First-principles data

* LiAlSi2N4 (space group Pc): a calculation of effective masses (r2SCAN on HSE06's structure, without spin-orbit coupling) DOS effective mass of electrons mde 0.42 m_0, hole DOS mass 1.92 m_0, direction-averaged hole mass 1.64 m_0, minimum energy separation to the next conduction band for states near the CBM 0.65 eV, smallest principal value of the conduction-band effective mass tensor 0.38 m_0, largest principal value of the conduction-band effective mass tensor 0.48 m_0